With PBEsol on r2SCAN+rVV10 geometries, we obtain for (0001)-oriented wurtzite Al0.67Sc0.33N between shorted (110)-oriented molybdenum electrodes (8 cation planes thick, ordered alloy with zigzag chains of the rarer cation, bcc Mo strained to fit the film, abrupt single-domain model, polarized from bottom to top, with one N vacancy in the layer of cation plane 3 from the bottom, one per 83 Å², neutral cell) (remark: not checked against measurements) an uncorrected vacancy formation energy referenced to N2 at 0 K of 4.20 eV. With r2SCAN+rVV10, we obtain for a short-circuited CoAl(110)/wurtzite AlN(0001)/CoAl(110) capacitor (8 cation planes thick, CsCl-type CoAl strained to fit the film, abrupt single-domain model, polarized from bottom to top, with one N vacancy in the outermost layer at the top interface, one per 42 Å², neutral cell) (remark: not checked against measurements; an energy is sensitive to spin; includes a slide or shear of the stack) an uncorrected vacancy formation energy referenced to N2 at 0 K of 3.58 eV. Calculations on (0001)-oriented wurtzite Al0.67Sc0.33N between shorted (111)-oriented platinum electrodes (8 cation planes thick, ordered alloy with zigzag chains of the rarer cation, fcc Pt strained to fit the film, abrupt single-domain model, polarized from bottom to top, with one N vacancy in the layer of cation plane 6 from the bottom, one per 55 Å², neutral cell) with PBEsol with a finer k-mesh on r2SCAN+rVV10 geometries (remark: not checked against measurements) yield an uncorrected vacancy formation energy referenced to N2 at 0 K of 3.56 eV. With PBEsol on r2SCAN+rVV10 geometries, we obtain for a shorted capacitor of wurtzite Al0.67Sc0.33N (0001) between Al(111) electrodes (8 cation planes thick, ordered alloy with zigzag chains of the rarer cation, fcc Al strained to fit the film, abrupt single-domain model, polarized from bottom to top, with one N vacancy in the layer of cation plane 5 from the bottom, one per 55 Å², neutral cell) (remark: not checked against measurements; an electrode reconstructed) an uncorrected vacancy formation energy referenced to N2 at 0 K of 4.43 eV. Calculations on a shorted capacitor of wurtzite AlN (0001) between O-ended RuO2(101) electrodes (8 cation planes thick, rutile RuO2 strained to fit the film, single domain, polarized from bottom to top, with one N vacancy in the outermost layer at the top interface, one per 50 Å², neutral cell) with LDA on r2SCAN+rVV10 geometries (remark: not checked against measurements; an electrode reconstructed) yield an uncorrected vacancy formation energy referenced to N2 at 0 K of 4.28 eV.